Calculated properties

Crystal; Space group; System; Theory; Result
CuTlSe2; No. 122; -; PBEsol; "shear modulus (Hill average) 18.92 GPa; Young's modulus (Hill average) 51.05 GPa; elastic constant C11 70.38 GPa; elastic constant C12 49.49 GPa; elastic constant C13 48.98 GPa; elastic constant C33 71.63 GPa"
NaInSe2; No. 166; pressurized to 4 GPa; LDA; calculated smallest direct gap 1.277 eV
θ-TaN; No. 187; -; PBE; density of states within about 0.2 eV of the Fermi level 0.035 states/eV per atom
chalcopyrite GaAlAs2; -; -; PBEsol; "hole mass (harmonic mean over directions) 0.159 m_e; shear modulus (Hill average) 41.12 GPa; Young's modulus (Hill average) 103.4 GPa; elastic constant C11 108.6 GPa; elastic constant C12 51.98 GPa"